Simulation summary

With HSE06 ΔSCF on r2SCAN+rVV10 geometries, we obtain for a C atom (bonded to 3 H and O; one of 4 alike) of intact adsorbed Hf(OMe)4 on SiO₂ (amorphous, dried, strained and exposed Si, free OH: 1.4/nm²) (0.69 nm⁻² coverage) (remark: its lab check passed, but had no case like this; one small patch, and a learned potential made the glass; the surface is metastable, as it has a lower form; at best metastable, as a reacted form is lower) an EB(C 1s) (adsorbate-free surface E_vac = 0, calibrated to one experimental line) of 292.83 eV.